[DFT (r2SCAN)] TiNb3S6 [P6_322, no. 182], neutral V(S), S-rich limit: unrelaxed defect formation energy = 4.09 eV, variation of the total magnetic moment = 0.0 μB
[r2SCAN+U] trirutile-type NiTa2O6, (110) face, terminated by 2 O over O: out-of-plane displacement of outer oxygen atoms (positive away from the slab centre) = -0.04 Å
[hybrid DFT (HSE06)] 4H-SiC [P6_3mc, no. 186], S(C)-Ti(Si) pair: association energy (Fermi level at the valence band maximum, positive if bound) = 0.83 eV, association energy (Fermi level in the middle of the gap, positive if bound) = 0.83 eV, association energy (Fermi level at the conduction band minimum, positive if bound) = 1.49 eV, association energy (neutral pair from neutral constituents, positive if bound) = 1.62 eV
[hybrid DFT (HSE06)] monoclinic HfO2, In(Hf) (remark: shallow levels aren't counted): lowest charge at which the defect is stable = -1 e